According to r2SCAN on r2SCAN+rVV10 geometries, a C atom (in C3H9O3Si; bonded to 3 H and O; one of 3 alike) of the adsorbed product of the step O-H* + SiPh(OMe)3 → O-Si(OMe)3* + C6H6 on am-SiO₂ with a surface OH concentration of 4.1 per nm² (areal coverage of 0.69 per square nanometer) (remark: one small patch, and a learned potential made the glass; the surface is metastable, as it has a lower form; the product may have lower forms) has a ground-state Bader charge of C of 0.48 e, a C Bader charge (core-hole state, incl. hole charge) of -0.57 e, a Bader electron gain ΔN of the adsorbate in response to core ionization (overestimates the transferred charge) of 0.06 and a range of initial-state C 1s core-level shifts among like atoms (max − min) of 0.27 eV.